DFT results

r2SCAN gives SrLaCuSbO$_6$ [Pc] an elastic constant (C44) of 65.5 GPa, an elastic constant (C55) of 62.7 GPa, an elastic constant (C66) of 60.2 GPa, an elastic constant (C15) of -18.8 GPa, an elastic constant (C25) of -1.7 GPa and an elastic constant (C35) of 4.2 GPa.
r2SCAN predicts that Ag$_5$Al$_3$ [C2/m] has an elastic constant (C46) of 4.0 GPa.